| Crystal | Space group | Case | Method | Remark | Surface energy γ [J/m2] | experiment |
|---|---|---|---|---|---|---|
| (11-20)-oriented norsethite BaMgC2O6 surface | R-3m | film 10.1 angstroms in thickness | DFT-PBEsol | - | 0.8 | - |
| (11-20)-oriented Ba2Ag2CS surface | P-6m2 | film 6.4 angstroms in thickness | DFT (LDA) | doubtful: it includes the strain energy of another functional's geometry | 0.7 | - |
| (010)-oriented PtNiSi2 surface | Pmc21 | film 5.7 angstroms in thickness | DFT (LDA) | - | 2.4 | - |
| (11-20)-oriented In2PSb surface | R3m | film 4.4 angstroms in thickness | DFT-PBE | - | 0.3 | - |
| (11-20)-oriented ScInAl2N4 surface | P3m1 | film 8.3 angstroms in thickness | DFT-r2SCAN | doubtful: it includes the strain energy of another functional's geometry | 1.6 | - |
| (10-10)-oriented ε-TaN surface | P-62m | film 16.4 angstroms in thickness | DFT-PBEsol | - | 3.0 | - |
| rock-salt HfN | Fm-3m | (001) surface, 4.5 Å film | PET-MAD-S 1.6 (machine-learned potential) | - | 1.5 | - |
| Li4CaMgSi2 | R3m | (11-20) surface, 6.7 Å film | DFT-PBE | doubtful: it includes the strain energy of another functional's geometry | 0.7 | - |
| (010)-oriented VWGe2Si2 surface | Cmmm | film 16.1 angstroms in thickness | DFT-PBE | - | 1.7 | - |
| (11-20)-oriented TaWC surface | P3m1 | film 6.1 angstroms in thickness | DFT-PBEsol | - | 3.8 | - |
| (001)-oriented CoNiAs2 surface | Pnnm | film 7.2 angstroms in thickness | DFT (LDA) | doubtful: it includes the strain energy of another functional's geometry | 1.4 | - |
| (001)-oriented Ni3In2Bi2 surface | C2/m | film 5.2 angstroms in thickness | r2SCAN+SOC | doubtful: it includes the strain energy of another functional's geometry | 0.4 | - |
| (100)-oriented K2Au3 surface | Immm | film 7.3 angstroms in thickness | PET-MAD-S 1.6 (machine-learned potential) | - | 0.4 | - |
| Cu3In2AlO6 | C2/m | (100) surface, 21.1 Å film | DFT-PBEsol | - | 1.8 | - |
| (010)-oriented CuGaSSe surface | Cc | film 7.8 angstroms in thickness | DFT (LDA) | doubtful: it includes the strain energy of another functional's geometry | 0.6 | - |
| (010)-oriented TaMo surface | Cmmm | film 9.3 angstroms in thickness | PET-MAD-S 1.6 (machine-learned potential) | - | 2.6 | - |
| (001)-oriented B20 PtAl surface | - | film 9.7 angstroms in thickness | DFT-PBEsol | - | 1.7 | - |
| (110)-oriented zinc-blende AlP surface | F-43m | film 3.9 angstroms in thickness | DFT-PBE | doubtful: it includes the strain energy of another functional's geometry | 0.7 | - |
| (001)-oriented CoAl2 surface | P2/m | film 12.7 angstroms in thickness | DFT-PBE | - | 1.6 | - |
| Al2Si2O7 | C2/c | (001) surface, 4.4 Å film | DFT-r2SCAN | - | 1.7 | - |
| (100)-oriented BaFe2S4 surface | I4/m | film 7.3 angstroms in thickness | DFT-r2SCAN | doubtful: it includes the strain energy of another functional's geometry | 0.2 | - |
| (110)-oriented cubic InP surface | F-43m | film 16.6 angstroms in thickness | DFT (LDA) | doubtful: it includes the strain energy of another functional's geometry | 0.8 | surface energy 0.86 J/m² (single crystal, (110) face, indentation bend fracture) |
| (10-10)-oriented Al2InN3 surface | P-3m1 | film 13.1 angstroms in thickness | PET-OMat-S (machine-learned potential) | - | 2.6 | - |
| wurtzite BP | P63mc | (11-20) surface, 9.5 Å film | RPBE | doubtful: it includes the strain energy of another functional's geometry | 1.5 | - |
| monoclinic HfO2 | P21/c | (010) surface, 10.4 Å film | SevenNet-l3i5 (machine-learned potential) | - | 2.2 | - |
| (100)-oriented D0a MoNi3 surface | - | film 4.2 angstroms in thickness | MACE-MPA-0 (machine-learned potential) | - | 2.0 | - |
| (110)-oriented α-Fe surface | - | film 17.7 angstroms in thickness | SevenNet-l3i5 (machine-learned potential) | - | 1.5 | Fe (δ, Im-3m): mean surface energy 2.08 J/m² (solid at melting point) |
| (010)-oriented Ta2O5 surface | Cmmm | film 13.0 angstroms in thickness | MACE-MPA-0 (machine-learned potential) | - | 0.7 | - |
| (110)-oriented K3GaP2 surface | C2/c | film 14.6 angstroms in thickness | DFT-PBE | - | 0.2 | - |
| (001)-oriented Mo surface | Im-3m | film 6.3 angstroms in thickness | DFT-PBEsol | - | 3.6 | Mo (Im-3m): mean surface energy 1.96 J/m² (solid-vapor, at the melting point) |
| (010)-oriented AlGaAs2 surface | Cm | film 6.0 angstroms in thickness | rSCAN | doubtful: it includes the strain energy of another functional's geometry | 0.7 | - |
| (10-10)-oriented Ti2NbAl3 surface | P-3m1 | film 15.6 angstroms in thickness | DFT-PBEsol | - | 2.1 | - |